1. gaseous SnH2I2, name: dihydridodiiodotin: binary-encounter-Bethe (BEB) theory on G0W0 levels//ωB97X-D3(BJ) (remark: not checked against measurements) total electron-impact ionization cross section at 10 eV 0.0411 Å², total electron-impact ionization cross section at 12 eV 1.68 Å², total electron-impact ionization cross section at 15 eV 4.92 Å², total electron-impact ionization cross section at 20 eV 9.12 Å², total electron-impact ionization cross section at 30 eV 13.8 Å², total electron-impact ionization cross section at 50 eV 16.1 Å²
2. gaseous AsH2(NiPr2), name: (diisopropylamino)arsine: binary-encounter-Bethe (BEB) theory on G0W0 levels//ωB97X-D3(BJ) (remark: not checked against measurements) total electron-impact ionization cross section at 10 eV 0.410 Å², total electron-impact ionization cross section at 12 eV 1.18 Å², total electron-impact ionization cross section at 15 eV 3.83 Å², total electron-impact ionization cross section at 20 eV 9.61 Å², total electron-impact ionization cross section at 30 eV 17.8 Å², total electron-impact ionization cross section at 50 eV 24.1 Å²
3. gaseous TaCl4(dmp), name: tetrachloro(3-dimethylaminopropyl)tantalum: binary-encounter-Bethe (BEB) theory on G0W0 levels//ωB97X-D3(BJ) (remark: not checked against measurements) total electron-impact ionization cross section at 10 eV 0.0525 Å², total electron-impact ionization cross section at 12 eV 0.958 Å², total electron-impact ionization cross section at 15 eV 5.20 Å², total electron-impact ionization cross section at 20 eV 13.5 Å², total electron-impact ionization cross section at 30 eV 25.0 Å², total electron-impact ionization cross section at 50 eV 33.8 Å²
4. gaseous Zr(NHMe)4, name: tetrakis(methylamido)zirconium: binary-encounter-Bethe (BEB) theory on G0W0 levels//ωB97X-D3(BJ) (remark: not checked against measurements) total electron-impact ionization cross section at 10 eV 1.05 Å², total electron-impact ionization cross section at 12 eV 2.63 Å², total electron-impact ionization cross section at 15 eV 5.77 Å², total electron-impact ionization cross section at 20 eV 12.2 Å², total electron-impact ionization cross section at 30 eV 21.0 Å², total electron-impact ionization cross section at 50 eV 28.0 Å²
5. gaseous ZnEt(vinyl), name: ethyl(vinyl)zinc: binary-encounter-Bethe (BEB) theory on G0W0 levels//ωB97X-D3(BJ) (remark: not checked against measurements) total electron-impact ionization cross section at 10 eV 0.119 Å², total electron-impact ionization cross section at 12 eV 0.804 Å², total electron-impact ionization cross section at 15 eV 2.38 Å², total electron-impact ionization cross section at 20 eV 5.48 Å², total electron-impact ionization cross section at 30 eV 9.96 Å², total electron-impact ionization cross section at 50 eV 13.6 Å²
6. gaseous GeCl3(NEtMe), name: trichloro(ethylmethylamino)germane: binary-encounter-Bethe (BEB) theory on G0W0 levels//ωB97X-D3(BJ) (remark: not checked against measurements) total electron-impact ionization cross section at 10 eV 0.0827 Å², total electron-impact ionization cross section at 12 eV 0.391 Å², total electron-impact ionization cross section at 15 eV 2.91 Å², total electron-impact ionization cross section at 20 eV 8.54 Å², total electron-impact ionization cross section at 30 eV 16.5 Å², total electron-impact ionization cross section at 50 eV 22.9 Å²
7. gaseous GaCl2(StBu), name: (tert-butanethiolato)dichlorogallium: binary-encounter-Bethe (BEB) theory on G0W0 levels//ωB97X-D3(BJ) (remark: not checked against measurements) total electron-impact ionization cross section at 10 eV 0.0444 Å², total electron-impact ionization cross section at 12 eV 0.629 Å², total electron-impact ionization cross section at 15 eV 3.45 Å², total electron-impact ionization cross section at 20 eV 9.28 Å², total electron-impact ionization cross section at 30 eV 17.2 Å², total electron-impact ionization cross section at 50 eV 23.3 Å²
8. gaseous AlMe2(hfac), name: (hexafluoroacetylacetonato)dimethylaluminium: binary-encounter-Bethe (BEB) theory on G0W0 levels//ωB97X-D3(BJ) (remark: not checked against measurements) total electron-impact ionization cross section at 10 eV 0.0173 Å², total electron-impact ionization cross section at 12 eV 0.416 Å², total electron-impact ionization cross section at 15 eV 1.95 Å², total electron-impact ionization cross section at 20 eV 6.27 Å², total electron-impact ionization cross section at 30 eV 14.6 Å², total electron-impact ionization cross section at 50 eV 22.8 Å²
9. gaseous RuOCl, name: chlorooxoruthenium: binary-encounter-Bethe (BEB) theory on G0W0 levels//ωB97X-D3(BJ) (remark: not checked against measurements; a ground state's spin is unsure) total electron-impact ionization cross section at 10 eV 0.0523 Å², total electron-impact ionization cross section at 12 eV 0.466 Å², total electron-impact ionization cross section at 15 eV 1.84 Å², total electron-impact ionization cross section at 20 eV 4.27 Å², total electron-impact ionization cross section at 30 eV 7.37 Å², total electron-impact ionization cross section at 50 eV 9.92 Å²
10. gaseous AuO, name: gold monoxide: binary-encounter-Bethe (BEB) theory on G0W0 levels//ωB97X-D3(BJ) (remark: not checked against measurements) total electron-impact ionization cross section at 10 eV 0.00726 Å², total electron-impact ionization cross section at 12 eV 0.315 Å², total electron-impact ionization cross section at 15 eV 1.40 Å², total electron-impact ionization cross section at 20 eV 3.27 Å², total electron-impact ionization cross section at 30 eV 5.66 Å², total electron-impact ionization cross section at 50 eV 7.67 Å²
11. gaseous Ga(OiPr), name: isopropoxogallium: binary-encounter-Bethe (BEB) theory on G0W0 levels//ωB97X-D3(BJ) (remark: not checked against measurements) total electron-impact ionization cross section at 10 eV 0.124 Å², total electron-impact ionization cross section at 12 eV 0.725 Å², total electron-impact ionization cross section at 15 eV 2.11 Å², total electron-impact ionization cross section at 20 eV 5.12 Å², total electron-impact ionization cross section at 30 eV 9.36 Å², total electron-impact ionization cross section at 50 eV 12.9 Å²
12. gaseous CoH(CO)2, name: dicarbonylhydridocobalt: binary-encounter-Bethe (BEB) theory on G0W0 levels//ωB97X-D3(BJ) (remark: not checked against measurements) total electron-impact ionization cross section at 10 eV 0.219 Å², total electron-impact ionization cross section at 12 eV 0.722 Å², total electron-impact ionization cross section at 15 eV 1.47 Å², total electron-impact ionization cross section at 20 eV 3.05 Å², total electron-impact ionization cross section at 30 eV 6.00 Å², total electron-impact ionization cross section at 50 eV 8.86 Å²
13. gaseous VO(OMe), name: methoxooxovanadium: binary-encounter-Bethe (BEB) theory on Hartree-Fock orbitals with an ωB97M-V threshold (remark: not checked against measurements; its ionization threshold is unsure) total electron-impact ionization cross section at 10 eV 0.0992 Å², total electron-impact ionization cross section at 12 eV 0.321 Å²
14. gaseous MgCp(SMe), name: (cyclopentadienyl)(methanethiolato)magnesium: binary-encounter-Bethe (BEB) theory on G0W0 levels//ωB97X-D3(BJ) (remark: not checked against measurements) total electron-impact ionization cross section at 10 eV 0.825 Å², total electron-impact ionization cross section at 12 eV 2.45 Å², total electron-impact ionization cross section at 15 eV 5.22 Å², total electron-impact ionization cross section at 20 eV 10.2 Å², total electron-impact ionization cross section at 30 eV 16.9 Å², total electron-impact ionization cross section at 50 eV 21.6 Å²
15. gaseous TiCl(NH2)3, name: triamidochlorotitanium: binary-encounter-Bethe (BEB) theory on G0W0 levels//ωB97X-D3(BJ) (remark: not checked against measurements) total electron-impact ionization cross section at 10 eV 0.0195 Å², total electron-impact ionization cross section at 12 eV 0.874 Å², total electron-impact ionization cross section at 15 eV 3.05 Å², total electron-impact ionization cross section at 20 eV 6.67 Å², total electron-impact ionization cross section at 30 eV 11.5 Å², total electron-impact ionization cross section at 50 eV 15.4 Å²
16. gaseous iPr-amd, name: the neutral radical of the N,N'-diisopropylacetamidinato ligand: binary-encounter-Bethe (BEB) theory on Hartree-Fock orbitals with an ωB97M-V threshold (remark: not checked against measurements) total electron-impact ionization cross section at 10 eV 0.190 Å², total electron-impact ionization cross section at 12 eV 0.636 Å², total electron-impact ionization cross section at 15 eV 2.21 Å²
17. gaseous ZnF(acac), name: (acetylacetonato)fluorozinc: binary-encounter-Bethe (BEB) theory on G0W0 levels//ωB97X-D3(BJ) (remark: not checked against measurements) total electron-impact ionization cross section at 10 eV 0.0669 Å², total electron-impact ionization cross section at 12 eV 0.418 Å², total electron-impact ionization cross section at 15 eV 1.60 Å², total electron-impact ionization cross section at 20 eV 4.96 Å², total electron-impact ionization cross section at 30 eV 10.5 Å², total electron-impact ionization cross section at 50 eV 15.9 Å²